Simulation summary

1. Ti6N (P-31m), +1% biaxial strain in the (0001) plane: WC computed E_gap 0.00 eV
2. Y₃Zn₂Ga (P4/mmm, #123): GGA-PBEsol K0 69 GPa
3. SrAg₂GaS₄ (I-42m, #121): vdW-DF3-opt2 computed E_gap 0.00 eV
4. CdAlSiN₃ (P2₁, #4): PET-MAD-S 1.6 (machine-learned potential) shear modulus (VRH average) 102.9 GPa, polycrystalline Young's modulus (Hill) 261.8 GPa, Poisson's ratio from the Hill-averaged bulk and shear moduli 0.272, longitudinal sound velocity vl (polycrystalline) 8.021 km/s, vt (polycrystal) 4.487 km/s, Debye temperature (elastic) 661.8 K
5. NaInSi (P4/nmm, #129): PET-OMAD-S (machine-learned potential) elastic stiffness coefficient c44 13.24 GPa, Poisson's ratio from the Hill-averaged bulk and shear moduli 0.316, longitudinal sound velocity vl (polycrystalline) 3.658 km/s, vt (polycrystal) 1.899 km/s, Debye temperature (elastic) 218.2 K
6. WMoSi₂C₄ (P3m1, #156), uniaxial strain ∥ [0001]: +2%: optB88-vdW N(E) within ~0.2 eV of EF 0.433 states/eV per atom, energy relative to the unstrained structure 5.912 meV per atom, axial stress under uniaxial loading (tensile positive) 8.057 GPa
7. W4CuGa (I422): HSE elastic stiffness coefficient c33 420.5 GPa, elastic stiffness coefficient c44 102.4 GPa, Poisson's ratio from the Hill-averaged bulk and shear moduli 0.359, longitudinal sound velocity vl (polycrystalline) 4.833 km/s, vt (polycrystal) 2.268 km/s, Debye temperature (elastic) 309.6 K
8. Sr2BiI (R-3m): GGA-PBEsol volume 39.4 Å^3/atom